formula & symmetry & system & functional & calculated lowest direct bandgap [eV] \\
\hline
cubic BaCl2 & Fm-3m & - & GW (G₀W₀@PBE) & 8.024 \\
rhombohedral AsB$_{2}$Sb & R3m, No. 160 & at 2 GPa & LDA & 1.651 \\